Compound & Space group & Theory & C$_{33}$ [GPa] & C$_{44}$ [GPa] & Poisson's ratio (Hill) & Longitudinal sound speed in the polycrystalline material [km s⁻¹] & Aggregate shear-wave velocity V$_{S}$ [km s⁻¹] & Debye temperature Θ$_{D}$ from the average sound velocity [K] \\
\hline
InSn$_{5}$Y$_{2}$ & I4/mmm, no. 139 & GGA-PBE & 74.54 & 29.89 & 0.349 & 3.434 & 1.654 & 186.5 \\